GGA-PBEsol run on NbPS4 (Cm, No. 8) finished: hole effective mass (harmonic mean over directions) = 0.636 mₑ
LAK run on AlN2Y (P4/mmm, No. 123) finished: hole effective mass (harmonic mean over directions) = 0.296 mₑ
LDA run on orthorhombic MgSiN2 (Pna21), +3% biaxial strain in the (010) plane finished: hole effective mass (harmonic mean over directions) = 1.393 mₑ, energy difference ΔE with respect to the unstrained lattice = 17.81 meV atom⁻¹, average in-plane stress (σxx + σyy)/2 (tensile > 0) = 9.171 GPa
GGA-PBE run on GaIn2O6Sc (R-3, No. 148), R-3 order with 100% unlike pairs (remark: doubtful) finished: hole effective mass (harmonic mean over directions) = 1.966 mₑ
GGA-PBEsol run on HgTiO3 (R-3c), -2% uniaxial strain along [1-100] finished: hole effective mass (harmonic mean over directions) = 3.430 mₑ, energy difference ΔE with respect to the unstrained lattice = 3.407 meV atom⁻¹, σ (uniaxial, tension positive) = -4.644 GPa
GGA-PBEsol run on BiIO2Sr (Cmcm, No. 63), -1.5% uniaxial strain along [100] finished: hole effective mass (harmonic mean over directions) = 1.582 mₑ, energy difference ΔE with respect to the unstrained lattice = 1.429 meV atom⁻¹, σ (uniaxial, tension positive) = -1.395 GPa
GLLB-SC run on CdMgTe2 (R3m, No. 160), +1.5% biaxial strain in the (0001) plane finished: hole effective mass (harmonic mean over directions) = 0.398 mₑ
r²SCAN+rVV10 run on paraelectric SbSI (Pnma), +2.4% uniaxial strain along [010], other dimensions held (remark: doubtful) finished: hole effective mass (harmonic mean over directions) = 0.576 mₑ
PBE+D3 run on GaAlP2 (P3m1), +1.5% uniaxial strain along [11-20] finished: hole effective mass (harmonic mean over directions) = 0.313 mₑ, energy difference ΔE with respect to the unstrained lattice = 1.818 meV atom⁻¹, σ (uniaxial, tension positive) = 1.861 GPa
GGA-PBE run on cubic sodium tetrathioantimonate, at 0.5 GPa finished: hole effective mass (harmonic mean over directions) = 0.974 mₑ
GGA-PBE run on Cd5PbSe6 (P3m1, No. 156) (remark: doubtful) finished: hole effective mass (harmonic mean over directions) = 2.598 mₑ
RPBE run on Ba2O6SnZr (Fm-3m, No. 225), +1.5% uniaxial strain along [111], other dimensions held (remark: doubtful) finished: hole effective mass (harmonic mean over directions) = 1.214 mₑ